Computed values

1. ReIr₅ in Cmmm, +3% biaxial strain in the (001) plane, other dimensions held: HSE06 density of states within about 0.2 eV of the Fermi energy 0.605 states/eV per atom, E_strain 67.26 meV atom⁻¹, average in-plane stress (tensile positive) 23.50 GPa
2. TaMoIr₂ in Cmmm: r2SCAN-L density of states within about 0.2 eV of the Fermi energy 0.758 states/eV per atom, average vF 5.165 10⁵ m/s
3. Ga₂Al₂As₃Bi in R3m: HSE06 density of states within about 0.2 eV of the Fermi energy 0.019 states/eV per atom
4. Sn₂GeSi in P3m1: PBEsol density of states within about 0.2 eV of the Fermi energy 0.170 states/eV per atom
5. CaLiAl in P-62m, on the lattice of CaMgAl: PBEsol (remark: doubtful) density of states within about 0.2 eV of the Fermi energy 1.001 states/eV per atom
6. Ni₂AgIn in P4/mmm: r2SCAN density of states within about 0.2 eV of the Fermi energy 0.297 states/eV per atom
7. SrAs₃ (strontium triarsenide) in C2/m: r2SCAN+rVV10+SOC density of states within about 0.2 eV of the Fermi energy 0.059 states/eV per atom
8. La₂AgSn in Fm-3m: r2SCAN-L density of states within about 0.2 eV of the Fermi energy 1.018 states/eV per atom, average vF 2.111 10⁵ m/s
9. ZrVW in Imma: optB88-vdW density of states within about 0.2 eV of the Fermi energy 1.182 states/eV per atom
10. La₂N in P4/mmm, on the lattice of La2O: TM density of states within about 0.2 eV of the Fermi energy 0.728 states/eV per atom, average vF 4.801 10⁵ m/s
11. MgRh₂NiC in P4/mmm: r2SCAN density of states within about 0.2 eV of the Fermi energy 0.218 states/eV per atom
12. LaCd5 in P6/mmm: WC density of states within about 0.2 eV of the Fermi energy 0.457 states/eV per atom
13. LiZrSe2 in P-3m1, +1.5% uniaxial strain along [0001], other dimensions held: WC density of states within about 0.2 eV of the Fermi energy 0.420 states/eV per atom, average vF 5.020 10⁵ m/s
14. Lu₂ScInO in P4/mmm, on the lattice of Y2ScInO: r2SCAN+rVV10 density of states within about 0.2 eV of the Fermi energy 0.777 states/eV per atom
15. NiAl (nickel monoaluminide) in P6₃/mmc: BEEF-vdW density of states within about 0.2 eV of the Fermi energy 0.374 states/eV per atom, average vF 7.097 10⁵ m/s
16. Zr₆GaZn in P-6m2: N12 density of states within about 0.2 eV of the Fermi energy 1.044 states/eV per atom
17. LaAuF₆ in Fm-3m: PBEsol (remark: doubtful) density of states within about 0.2 eV of the Fermi energy 0.854 states/eV per atom
18. CaAg₂Sn₃ in P6/mmm, on the lattice of BaAg2Sn3: HSEsol density of states within about 0.2 eV of the Fermi energy 0.262 states/eV per atom
19. Ba₂CuO₃ in Immm, -1% uniaxial strain along [001]: HSE06 density of states within about 0.2 eV of the Fermi energy 0.088 states/eV per atom, E_strain 0.606 meV atom⁻¹, tension-positive uniaxial stress -1.219 GPa
20. BaCu2Al in R-3m: HSE06 density of states within about 0.2 eV of the Fermi energy 0.456 states/eV per atom, average vF 6.605 10⁵ m/s
21. LuNi₄Au in F-43m: optB86b-vdW+SOC density of states within about 0.2 eV of the Fermi energy 1.105 states/eV per atom
22. PdSi₂ in Fm-3m, on the lattice of PdAl2: r2SCAN density of states within about 0.2 eV of the Fermi energy 0.308 states/eV per atom, average vF 8.453 10⁵ m/s
23. kotulskite (PdTe) in P63/mmc, -1.5% uniaxial strain along [0001]: HSE06 density of states within about 0.2 eV of the Fermi energy 0.389 states/eV per atom, average vF 6.920 10⁵ m/s, E_strain 1.746 meV atom⁻¹, tension-positive uniaxial stress -1.803 GPa
24. SnSe in P63mc, on the lattice of GeSe: optPBE-vdW density of states within about 0.2 eV of the Fermi energy 0.268 states/eV per atom
25. Mg₄LaY in F-43m, -1.5% biaxial strain in the (110) plane: MS-PBEl density of states within about 0.2 eV of the Fermi energy 0.994 states/eV per atom, E_strain 3.090 meV atom⁻¹, average in-plane stress (tensile positive) -1.200 GPa
26. ScTiIrGa in P4mm: HSE12 density of states within about 0.2 eV of the Fermi energy 0.593 states/eV per atom, average vF 3.458 10⁵ m/s
27. LaNiSi in I41md: LDA density of states within about 0.2 eV of the Fermi energy 0.754 states/eV per atom
28. Cd₂HgMnS₄ in R3m: PBEsol (remark: not the ground state) density of states within about 0.2 eV of the Fermi energy 0.024 states/eV per atom, spin polarization ratio near the Fermi energy 75.74 %, maximum atom-resolved spin moment 4.210 μ_B
29. RuIrNiAl₃ in P4mm: PBEsol density of states within about 0.2 eV of the Fermi energy 0.271 states/eV per atom, G_Hill 118.8 GPa, VRH-averaged elastic modulus E 300.1 GPa, elastic stiffness c11 344.0 GPa, elastic stiffness c12 144.0 GPa, elastic stiffness c13 138.1 GPa
30. TiRh₄Zn₂Mg in P4/mmm: r2SCAN density of states within about 0.2 eV of the Fermi energy 0.353 states/eV per atom
31. LuTi₂Ga₄ in I4/mmm, +3.6% uniaxial strain along [001]: rMS-RPBEl density of states within about 0.2 eV of the Fermi energy 0.824 states/eV per atom, E_strain 10.96 meV atom⁻¹, tension-positive uniaxial stress 4.731 GPa
32. SrLaO₄ in Cm, +2.25% biaxial strain in the (100) plane: WC (remark: doubtful: the average over energy may be far from the value at the Fermi level itself, and can even change the other way) density of states within about 0.2 eV of the Fermi energy 1.103 states/eV per atom